Relaxed structures from a DFT study of these cases:
- an O vacancy with added N near the interface of orthorhombic HfO2(100) on amorphous SiO2
- an O vacancy near the interface of orthorhombic HfO2(100) on amorphous SiO2

They can include metastable forms and reference structures, such as a clean host or a free molecule. Learned potentials proposed many of the starting structures, and made any amorphous part.

A periodic cell (Hf50NO173Si37, charge +2, net moment 1 μB), relaxed in r2SCAN:
261
Lattice="11.2608 0 0 0.0512 11.2991 0 0 0 25.829" pbc="T T T"
O 6.691 1.065 0.113
O 2.835 5.998 0.186
O 4.899 7.641 0.232
O 9.248 1.893 0.299
O 0.285 6.735 0.339
O 7.201 8.827 0.272
O 4.825 4.112 0.422
O 2.418 10.898 0.362
Hf 2.401 1.818 0.901
Hf 9.05 4.098 0.932
Hf 1.055 4.912 0.874
Hf 3.515 9.277 1.063
Hf 11.227 8.575 1.151
Hf 6.785 10.682 1.227
Hf 5.872 2.767 1.334
Hf 4.601 5.853 1.263
Hf 10.419 0.597 1.404
Hf 8.175 7.375 1.397
O 8.74 10.677 1.742
O 4.215 1.566 1.767
O 10.845 3.678 1.827
O 6.53 6.17 1.873
O 1.82 8.407 1.887
O 0.937 1.084 2.436
O 7.664 3.309 2.41
O 2.014 3.393 2.399
O 5.321 10.048 2.407
O 9.882 7.895 2.541
O 8.841 5.579 2.575
O 6.468 1.005 2.704
O 3.251 5.569 2.681
O 4.123 7.901 2.673
O 10.992 10.179 2.664
O 5.29 3.944 3.044
O 0.72 6.09 2.962
O 7.469 8.595 3.024
O 3.006 10.664 3.027
O 9.762 1.597 3.111
Hf 4.594 0.496 3.579
Hf 0.26 2.828 3.573
Hf 7.012 5.086 3.621
Hf 2.382 7.28 3.583
Hf 9.22 9.653 3.682
Hf 7.917 1.798 3.986
Hf 3.411 4.04 3.983
Hf 10.253 6.271 3.982
Hf 5.611 8.55 3.963
Hf 1.253 10.828 3.961
O 3.459 1.934 4.455
O 10.285 4.206 4.505
O 5.783 6.48 4.489
O 1.247 8.737 4.519
O 8.055 11.042 4.533
O 0.499 1.277 5.022
O 7.27 3.546 5.045
O 9.518 8.071 5.04
O 5.021 10.31 5.033
O 2.723 5.797 5.108
O 1.655 3.531 5.191
O 8.411 5.808 5.205
O 6.133 1.286 5.28
O 3.931 8.039 5.316
O 10.658 10.33 5.258
O 4.639 4.232 5.719
O 0.141 6.502 5.739
O 6.901 8.788 5.717
O 2.426 11.02 5.749
O 9.11 2.005 5.766
Hf 2.287 1.779 6.234
Hf 9.073 4.072 6.242
Hf 0.05 8.589 6.231
Hf 4.542 6.292 6.252
Hf 6.811 10.845 6.256
Hf 10.3 0.613 6.582
Hf 5.844 2.853 6.607
Hf 1.355 5.108 6.604
Hf 8.08 7.402 6.565
Hf 3.615 9.628 6.627
O 10.893 3.938 7.149
O 6.377 6.232 7.134
O 4.105 1.725 7.176
O 1.863 8.521 7.176
O 8.623 10.767 7.176
O 0.816 1.123 7.616
O 9.838 7.942 7.633
O 7.618 3.425 7.687
O 3.13 5.627 7.667
O 5.376 10.188 7.674
O 8.766 5.668 7.815
O 6.493 1.147 7.904
O 1.992 3.362 7.862
O 10.961 10.161 7.852
O 4.199 7.961 7.979
O 9.745 1.722 8.443
O 5.272 3.947 8.408
O 0.758 6.235 8.362
O 7.473 8.501 8.404
O 3.028 10.765 8.418
Hf 4.704 0.62 8.904
Hf 0.2 2.883 8.876
Hf 6.945 5.205 8.851
Hf 2.409 7.413 8.88
Hf 9.171 9.691 8.9
Hf 1.15 10.811 9.12
Hf 3.438 4.015 9.23
Hf 10.161 6.453 9.159
Hf 7.895 1.905 9.254
Hf 5.657 8.649 9.32
O 10.369 4.381 9.808
O 5.684 6.546 9.757
O 1.237 8.755 9.791
O 3.492 1.931 9.903
O 8.098 11.159 9.889
O 0.572 1.273 10.2
O 2.77 5.792 10.204
O 9.57 8.143 10.23
O 7.327 3.7 10.342
O 5.125 10.44 10.309
O 8.404 5.933 10.355
O 6.132 1.491 10.516
O 1.649 3.538 10.498
O 10.659 10.399 10.484
O 3.938 8.118 10.825
O 4.587 4.189 11.068
O 0.089 6.66 11.086
O 6.91 8.904 11.051
O 2.184 10.93 11.054
O 9.054 2.125 11.154
Hf 9.068 4.242 11.444
Hf 2.29 1.693 11.546
Hf 4.467 6.242 11.461
Hf 6.776 10.994 11.501
Hf 1.209 5.194 11.642
Hf 10.321 0.666 11.724
Hf 0.137 8.717 11.664
Hf 8.145 7.477 11.774
N 2.026 9.882 11.898
Hf 6.063 3.055 12.003
O 6.376 6.093 12.209
O 10.892 3.911 12.298
O 8.52 10.963 12.634
O 0.523 1.693 12.709
O 2.692 6.092 12.731
O 9.575 8.538 12.727
Hf 3.932 9.231 12.665
O 3.651 0.88 12.873
O 8.898 5.788 12.931
O 6.282 1.259 12.987
O 2.229 3.252 13.102
O 7.71 3.703 13.162
O 5.47 10.36 13.223
O 10.846 10.58 13.195
O 4.676 7.402 13.389
Si 0.519 3.24 13.512
O 0.86 8.202 13.474
O 4.819 3.289 13.567
O 7.268 8.039 13.585
Si 9.396 9.928 13.566
Si 6.194 6.893 13.677
Si 4.997 0.59 13.752
O 0.84 5.029 13.903
Si 8.058 5.017 14.133
Si 3.423 3.413 14.299
Si 2.194 5.856 14.323
O 3.014 9.393 14.359
O 6.665 5.716 14.687
Si 1.695 8.572 14.817
O 11.079 2.807 14.852
O 3.262 4.855 14.971
O 8.905 9.745 15.067
O 2.126 7.082 15.322
O 4.942 0.768 15.365
O 2.944 2.302 15.375
O 8.999 4.939 15.425
O 0.307 0.398 15.92
O 1.044 9.256 16.113
Si 11.018 1.881 16.163
O 9.5 7.443 16.268
Si 4.165 1.846 16.352
O 9.45 1.734 16.521
O 5.003 3.239 16.51
Si 8.985 8.978 16.51
Si 9.481 5.869 16.688
Si 0.316 10.431 16.937
O 7.453 3.238 17.219
O 10.878 5.191 17.161
O 0.554 2.698 17.309
O 7.555 9.03 17.303
O 10.1 9.843 17.312
Si 5.995 3.694 17.713
O 3.721 1.378 17.831
Si 8.637 2.321 17.787
O 8.552 5.725 17.976
Si 11.08 3.89 18.134
O 6.03 5.26 18.137
O 0.961 10.985 18.323
O 7.986 1.108 18.613
O 9.672 3.24 18.641
Si 6.983 8.923 18.848
O 5.562 2.803 18.985
Si 7.309 5.883 18.969
O 5.378 9.047 19.163
Si 4.286 1.868 19.304
O 0.73 4.277 19.377
O 7.286 7.432 19.365
O 1.272 6.877 19.697
O 7.773 10.025 19.723
O 10.034 0.062 19.817
Si 8.442 0.163 19.841
Si 0.336 10.857 19.828
O 4.777 0.567 20.096
O 0.392 9.287 20.124
O 3.301 2.669 20.329
O 7.488 5.06 20.344
Si 1.192 5.416 20.391
O 2.999 8.791 20.402
Si 1.489 8.219 20.584
Si 4.612 8.786 20.592
O 2.666 5.114 20.941
O 1.049 0.388 20.987
O 8.047 0.884 21.213
O 5.11 4.33 21.16
O 5.077 7.417 21.329
Si 3.596 3.894 21.39
Si 6.613 4.617 21.631
Si 4.719 0.189 21.677
O 0.188 5.48 21.665
O 5.061 9.911 21.674
O 1.084 7.898 22.125
O 7.275 3.268 22.204
O 3.282 0.462 22.304
Si 1.696 0.64 22.441
Si 7.285 1.67 22.365
O 5.791 1.068 22.506
O 6.495 5.776 22.766
Si 0.434 6.581 22.827
Si 5.421 6.99 22.855
O 3.406 3.631 22.986
O 1.389 2.116 23.052
O 1.236 10.885 23.589
O 8.116 1.408 23.74
O 4.067 6.628 23.659
O 10.322 6.747 23.657
O 6.123 8.194 23.719
O 1.572 6.152 23.883
Si 2.503 2.81 24.049
Si 2.792 6.916 24.644
O 3.289 1.7 24.91
O 2.611 8.448 25.143
Si 7.894 1.91 25.228
Si 10.102 6.417 25.237
Si 5.833 8.662 25.215
Si 1.131 11.061 25.177
O 1.857 3.549 25.415
O 10.595 4.753 25.467
O 7.392 3.407 25.602
O 5.165 10.089 25.609
O 0.572 1.224 25.727
O 8.566 5.876 25.806
O 9.608 7.972 25.824
O 11.143 10.223 25.826

A periodic cell (Hf50NO173Si37, charge +4, net moment 1 μB), relaxed in r2SCAN:
261
Lattice="11.2608 0 0 0.0512 11.2991 0 0 0 25.829" pbc="T T T"
O 11.119 10.244 0.009
O 6.674 1.088 0.107
O 2.825 6.025 0.138
O 4.899 7.661 0.193
O 9.234 1.902 0.288
O 0.281 6.751 0.313
O 7.196 8.844 0.268
O 4.814 4.123 0.419
O 2.408 10.912 0.373
Hf 2.395 1.83 0.898
Hf 9.048 4.102 0.9
Hf 1.051 4.936 0.853
Hf 3.506 9.273 1.006
Hf 11.216 8.58 1.134
Hf 4.584 5.881 1.214
Hf 6.766 10.698 1.201
Hf 5.864 2.777 1.313
Hf 10.404 0.606 1.386
Hf 8.163 7.379 1.372
O 8.72 10.686 1.74
O 4.204 1.584 1.784
O 10.841 3.688 1.815
O 6.509 6.177 1.867
O 1.817 8.418 1.871
O 0.92 1.087 2.435
O 7.655 3.321 2.398
O 2.009 3.391 2.414
O 5.321 10.063 2.404
O 9.87 7.902 2.525
O 3.243 5.573 2.642
O 8.83 5.58 2.563
O 4.132 7.897 2.628
O 10.98 10.184 2.646
O 6.459 1.017 2.697
O 0.71 6.098 2.943
O 7.46 8.583 3.022
O 3.003 10.674 3.038
O 9.746 1.606 3.104
O 5.286 3.938 3.054
Hf 0.249 2.828 3.543
Hf 2.384 7.289 3.545
Hf 4.581 0.509 3.555
Hf 6.997 5.085 3.588
Hf 9.2 9.666 3.639
Hf 3.406 4.043 3.949
Hf 10.243 6.276 3.946
Hf 5.601 8.556 3.921
Hf 1.242 10.828 3.929
Hf 7.902 1.809 3.955
O 3.467 1.937 4.48
O 10.285 4.212 4.506
O 5.786 6.488 4.5
O 1.221 8.737 4.49
O 8.027 11.046 4.519
O 0.494 1.273 5.012
O 7.253 3.55 5.044
O 9.501 8.075 5.019
O 5.023 10.315 5.037
O 2.714 5.789 5.073
O 1.641 3.516 5.176
O 8.396 5.805 5.198
O 10.622 10.341 5.217
O 6.107 1.299 5.291
O 3.896 8.045 5.25
O 9.091 2.008 5.745
O 4.63 4.235 5.726
O 0.123 6.503 5.719
O 6.884 8.791 5.716
O 2.429 11.016 5.743
Hf 2.281 1.768 6.211
Hf 9.052 4.056 6.2
Hf 4.541 6.303 6.206
Hf 11.277 8.604 6.17
Hf 6.808 10.86 6.213
Hf 10.311 0.624 6.535
Hf 1.306 5.073 6.529
Hf 8.067 7.397 6.515
Hf 5.831 2.865 6.599
Hf 3.643 9.628 6.574
O 1.868 8.527 7.11
O 10.843 3.934 7.153
O 6.366 6.24 7.175
O 8.615 10.781 7.15
O 4.076 1.799 7.262
O 0.802 1.109 7.585
O 3.073 5.607 7.612
O 9.817 7.943 7.609
O 7.595 3.446 7.72
O 5.402 10.194 7.698
O 1.912 3.342 7.846
O 8.758 5.66 7.825
O 10.994 10.15 7.781
O 6.48 1.16 7.929
O 4.27 7.898 7.868
O 0.701 6.206 8.321
O 9.697 1.724 8.402
O 5.257 4.013 8.418
O 7.489 8.518 8.378
O 3.062 10.738 8.389
Hf 2.365 7.355 8.663
Hf 6.96 5.198 8.836
Hf 9.162 9.73 8.793
Hf 4.721 0.605 8.931
Hf 0.115 2.85 8.854
Hf 3.403 3.893 9.135
Hf 10.135 6.419 9.119
Hf 1.201 10.808 9.082
Hf 7.854 1.937 9.297
Hf 5.711 8.708 9.253
O 1.212 8.729 9.739
O 3.45 1.879 9.918
O 10.408 4.427 9.881
O 5.808 6.606 9.935
O 8.186 11.233 9.936
O 0.594 1.224 10.095
O 2.735 5.702 10.162
O 3.682 8.031 10.226
O 9.602 8.14 10.2
O 10.608 10.378 10.285
O 7.276 3.751 10.441
O 8.382 5.978 10.398
O 5.029 10.391 10.364
O 1.573 3.481 10.506
O 6.129 1.48 10.584
O 9.191 2.252 11.04
O 4.496 4.096 10.989
O 6.987 8.984 10.993
O 0.172 6.654 11.159
O 2.172 10.901 11.161
Hf 4.448 6.075 11.302
Hf 11.205 8.713 11.32
Hf 2.136 1.623 11.434
Hf 9.065 4.275 11.456
N 3.215 8.276 11.452
Hf 9.966 0.482 11.617
Hf 1.294 5.143 11.621
Hf 6.767 11.01 11.619
Hf 8.047 7.491 11.841
Hf 6.002 3.212 12.169
O 4.262 8.101 12.297
Hf 3.473 10.138 12.527
O 0.247 1.54 12.587
O 10.937 4.155 12.6
O 5.868 5.456 12.608
O 8.48 11.107 12.572
O 2.743 5.971 12.845
O 9.605 8.29 12.759
O 10.966 10.255 12.848
O 8.777 5.777 12.93
O 3.557 0.889 12.969
O 6.227 1.416 13.092
O 1.951 3.255 13.161
O 7.876 3.585 13.24
O 5.364 10.488 13.268
Si 0.317 2.907 13.414
O 6.829 7.682 13.408
O 4.527 3.299 13.606
Si 5.001 0.713 13.865
Si 10.148 9.303 13.931
Si 6.062 6.408 13.978
O 2.436 9.594 14.034
Si 8.27 4.878 14.224
Si 3.139 3.396 14.382
Si 3.097 6.221 14.481
O 4.624 6.692 14.607
O 0.121 8.501 14.593
O 11.138 2.783 14.89
O 6.943 5.478 14.94
O 2.813 4.782 15.114
O 9.046 9.596 15.055
O 2.205 7.271 15.246
Si 1.612 8.756 15.156
O 2.804 2.243 15.449
O 9.351 4.906 15.398
O 4.878 0.828 15.46
O 0.329 0.353 15.924
Si 11.03 1.841 16.209
Si 4.06 1.89 16.437
O 9.53 7.388 16.412
O 9.455 1.709 16.5
O 4.895 3.284 16.561
Si 9.09 8.95 16.587
O 1.578 9.466 16.59
Si 9.578 5.81 16.771
Si 0.455 10.52 17.111
O 7.402 3.133 17.201
O 0.556 2.671 17.338
O 10.954 5.188 17.343
O 7.656 9.109 17.333
O 10.286 9.771 17.315
Si 5.97 3.652 17.736
Si 8.621 2.256 17.78
O 3.631 1.404 17.904
O 8.517 5.553 17.925
Si 11.09 3.821 18.229
O 6.02 5.211 18.166
O 0.81 0.012 18.445
O 8.039 0.993 18.578
O 9.653 3.167 18.648
Si 7.013 8.9 18.849
O 5.557 2.747 19.005
Si 7.324 5.827 18.961
O 5.403 8.992 19.129
O 7.362 7.393 19.272
Si 4.256 1.859 19.366
O 0.73 4.15 19.494
O 1.242 6.814 19.67
O 7.73 9.983 19.801
Si 8.402 0.118 19.887
O 0.522 9.313 19.95
Si 0.31 10.899 19.924
O 10.026 11.239 20.011
O 4.731 0.537 20.124
O 3.306 2.676 20.401
O 7.504 5.056 20.366
Si 1.17 5.376 20.421
O 3.037 8.682 20.372
Si 1.502 8.182 20.511
Si 4.642 8.74 20.563
O 2.645 5.125 20.999
O 1.014 0.405 21.081
O 5.108 4.381 21.145
O 7.951 0.94 21.174
O 5.158 7.388 21.297
Si 3.608 3.926 21.427
Si 6.61 4.628 21.648
Si 4.703 0.144 21.7
O 0.145 5.487 21.671
O 5.052 9.869 21.657
O 1.005 7.939 22.044
O 7.216 3.269 22.25
O 3.277 0.405 22.357
Si 7.232 1.672 22.377
Si 1.706 0.646 22.501
O 5.759 1.032 22.543
O 6.507 5.772 22.8
Si 0.395 6.627 22.789
Si 5.449 7 22.84
O 3.456 3.666 23.03
O 1.433 2.132 23.095
O 4.067 6.678 23.623
O 10.296 6.782 23.643
O 1.217 10.884 23.621
O 8.101 1.395 23.731
O 6.15 8.211 23.698
O 1.555 6.22 23.833
Si 2.549 2.833 24.072
Si 2.784 6.948 24.595
O 3.328 1.725 24.945
O 2.606 8.476 25.122
Si 7.882 1.919 25.207
Si 10.092 6.433 25.214
Si 5.843 8.682 25.184
Si 1.115 11.072 25.195
O 1.871 3.562 25.432
O 10.592 4.768 25.452
O 7.385 3.418 25.588
O 5.167 10.106 25.59
O 0.566 1.242 25.737
O 8.558 5.884 25.792
O 9.596 7.983 25.816

A periodic cell (Hf50NO173Si37, charge +2, net moment 1 μB), relaxed in r2SCAN:
261
Lattice="11.2608 0 0 0.0512 11.2991 0 0 0 25.829" pbc="T T T"
O 9.619 7.987 0.001
O 11.142 10.235 0.011
O 6.689 1.089 0.115
O 2.851 6.021 0.153
O 4.924 7.648 0.201
O 9.252 1.913 0.299
O 0.311 6.764 0.32
O 7.219 8.848 0.264
O 4.834 4.133 0.417
O 2.426 10.912 0.376
Hf 2.396 1.837 0.921
Hf 9.061 4.115 0.928
Hf 1.072 4.951 0.903
Hf 3.53 9.284 1.037
Hf 11.234 8.585 1.161
Hf 6.785 10.699 1.219
Hf 5.872 2.788 1.331
Hf 4.603 5.879 1.252
Hf 10.417 0.611 1.405
Hf 8.178 7.388 1.39
O 8.737 10.698 1.737
O 4.214 1.594 1.78
O 10.853 3.691 1.826
O 6.532 6.186 1.876
O 1.839 8.423 1.869
O 0.936 1.091 2.438
O 7.663 3.325 2.409
O 2.013 3.396 2.417
O 5.319 10.063 2.395
O 9.879 7.907 2.537
O 3.227 5.571 2.647
O 8.842 5.587 2.57
O 4.149 7.886 2.627
O 6.463 1.019 2.699
O 10.989 10.193 2.653
O 0.713 6.107 2.935
O 5.29 3.972 3.041
O 7.467 8.611 3.008
O 3.014 10.675 3.029
O 9.757 1.61 3.106
Hf 4.59 0.517 3.575
Hf 0.256 2.834 3.573
Hf 7.017 5.095 3.615
Hf 2.401 7.3 3.571
Hf 9.219 9.671 3.669
Hf 5.614 8.568 3.937
Hf 7.911 1.811 3.979
Hf 3.414 4.052 3.978
Hf 10.256 6.282 3.974
Hf 1.257 10.833 3.953
O 3.473 1.951 4.462
O 10.292 4.22 4.508
O 5.803 6.503 4.502
O 1.219 8.743 4.481
O 8.037 11.051 4.518
O 0.5 1.28 5.014
O 7.26 3.557 5.047
O 9.499 8.081 5.023
O 5.035 10.325 5.035
O 2.722 5.797 5.078
O 1.652 3.521 5.18
O 8.407 5.809 5.209
O 3.887 8.06 5.219
O 10.639 10.345 5.225
O 6.124 1.305 5.278
O 9.103 2.016 5.742
O 4.64 4.244 5.725
O 0.144 6.513 5.704
O 6.883 8.796 5.708
O 2.446 11.026 5.726
Hf 2.294 1.778 6.24
Hf 9.054 4.065 6.239
Hf 4.541 6.333 6.218
Hf 11.286 8.607 6.199
Hf 6.811 10.874 6.241
Hf 10.319 0.634 6.567
Hf 5.841 2.872 6.62
Hf 1.314 5.075 6.562
Hf 8.059 7.405 6.551
Hf 3.659 9.64 6.596
O 1.883 8.55 7.11
O 8.628 10.785 7.141
O 4.105 1.746 7.207
O 10.855 3.945 7.154
O 6.351 6.229 7.195
O 0.827 1.106 7.583
O 3.091 5.621 7.607
O 9.819 7.94 7.592
O 7.616 3.458 7.725
O 5.413 10.213 7.709
O 8.734 5.672 7.835
O 4.312 7.901 7.799
O 10.99 10.15 7.784
O 6.511 1.16 7.902
O 1.939 3.365 7.859
O 0.699 6.23 8.277
O 9.716 1.741 8.379
O 5.286 3.932 8.427
O 7.482 8.54 8.352
O 3.069 10.735 8.373
Hf 2.408 7.349 8.672
Hf 9.153 9.724 8.807
Hf 4.73 0.637 8.934
Hf 0.159 2.844 8.879
Hf 6.91 5.226 8.891
Hf 10.151 6.391 9.122
Hf 1.218 10.764 9.103
Hf 3.429 3.996 9.217
Hf 7.863 1.969 9.297
Hf 5.706 8.737 9.319
O 1.186 8.682 9.738
O 3.434 1.865 9.899
O 10.424 4.405 9.868
O 8.247 11.282 9.939
O 0.572 1.189 10.089
O 6.056 6.764 10.116
O 3.742 8.067 10.106
O 2.526 5.722 10.167
O 9.583 8.113 10.159
O 10.604 10.337 10.281
O 8.437 5.927 10.379
O 5.001 10.427 10.396
O 6.13 1.477 10.517
O 7.236 3.764 10.464
O 1.548 3.438 10.553
O 9.192 2.265 11.01
O 7.061 9.118 10.958
O 4.361 4.049 11.078
O 2.171 10.854 11.092
Hf 4.335 6.164 11.233
O 0.084 6.62 11.207
Hf 11.176 8.664 11.323
Hf 2.147 1.579 11.429
Hf 9.06 4.27 11.463
N 3.215 8.04 11.462
Hf 9.957 0.477 11.575
Hf 6.774 11.084 11.63
Hf 1.272 5.133 11.661
Hf 7.921 7.467 11.736
Hf 5.912 3.292 12.187
O 4.438 8.124 12.225
Hf 3.55 9.995 12.357
O 0.232 1.509 12.583
O 10.885 4.117 12.616
O 5.795 5.446 12.584
O 8.472 11.212 12.6
O 9.475 8.331 12.692
O 10.925 10.247 12.827
O 3.507 0.828 12.932
O 8.747 5.806 12.905
O 2.715 5.885 12.906
O 6.144 1.454 13.052
O 1.909 3.228 13.212
O 7.851 3.604 13.245
O 5.38 10.491 13.238
Si 0.281 2.872 13.411
O 6.776 7.68 13.351
O 4.485 3.281 13.688
Si 4.934 0.698 13.814
Si 5.994 6.414 13.924
Si 10.084 9.283 13.869
O 2.44 9.496 13.882
Si 8.233 4.916 14.19
Si 3.082 3.391 14.424
Si 3.07 6.183 14.503
O 0.078 8.451 14.485
O 4.59 6.676 14.644
O 11.068 2.76 14.888
O 6.913 5.524 14.908
Si 1.589 8.725 15.017
O 9.043 9.595 15.052
O 2.783 4.764 15.196
O 2.148 7.239 15.234
O 4.838 0.806 15.425
O 9.315 4.925 15.377
O 2.757 2.226 15.494
O 0.308 0.362 15.922
Si 10.99 1.835 16.209
Si 4.046 1.859 16.419
O 9.535 7.393 16.418
O 1.564 9.465 16.449
O 9.425 1.674 16.548
O 4.88 3.255 16.567
Si 9.103 8.955 16.573
Si 9.555 5.81 16.743
Si 0.479 10.496 17.058
O 7.387 3.143 17.207
O 10.922 5.181 17.334
O 7.675 9.121 17.343
O 10.306 9.761 17.309
O 0.512 2.658 17.351
Si 5.946 3.653 17.725
Si 8.591 2.261 17.804
O 3.655 1.371 17.905
O 8.492 5.562 17.903
Si 11.058 3.823 18.227
O 5.992 5.216 18.154
O 0.95 11.223 18.418
O 7.976 1.029 18.633
O 9.622 3.179 18.669
Si 7.302 5.827 18.938
Si 7.033 8.907 18.852
O 5.548 2.766 19.014
O 5.425 9.019 19.15
O 7.348 7.39 19.27
Si 4.264 1.852 19.358
O 0.701 4.162 19.491
O 1.241 6.821 19.682
O 7.778 9.971 19.81
Si 8.426 0.121 19.891
Si 0.34 10.895 19.891
O 10.063 11.295 19.902
O 0.496 9.306 20.005
O 4.761 0.543 20.131
O 7.487 5.051 20.34
O 3.303 2.66 20.397
Si 1.167 5.376 20.421
O 3.041 8.69 20.364
Si 1.507 8.183 20.529
Si 4.648 8.748 20.573
O 2.648 5.11 20.973
O 1.018 0.403 21.071
O 8.022 0.881 21.233
O 5.102 4.364 21.162
O 5.161 7.395 21.305
Si 3.599 3.909 21.427
Si 6.612 4.617 21.632
Si 4.712 0.155 21.707
O 0.163 5.486 21.688
O 5.042 9.875 21.675
O 1.042 7.927 22.066
O 7.24 3.253 22.204
O 3.282 0.433 22.344
Si 7.264 1.66 22.387
Si 1.706 0.653 22.499
O 5.784 1.029 22.542
O 6.525 5.765 22.78
Si 0.426 6.619 22.815
Si 5.464 6.993 22.848
O 3.432 3.661 23.027
O 1.418 2.137 23.092
O 4.089 6.657 23.627
O 1.233 10.889 23.622
O 8.118 1.418 23.75
O 10.325 6.782 23.66
O 6.165 8.201 23.705
O 1.59 6.208 23.845
Si 2.529 2.836 24.087
Si 2.815 6.943 24.616
O 3.312 1.721 24.941
O 2.645 8.476 25.119
Si 7.896 1.93 25.233
Si 10.117 6.438 25.238
Si 5.859 8.676 25.197
Si 1.133 11.072 25.205
O 1.872 3.569 25.447
O 10.613 4.781 25.479
O 7.398 3.428 25.601
O 5.184 10.102 25.589
O 0.576 1.24 25.738
O 8.575 5.891 25.799
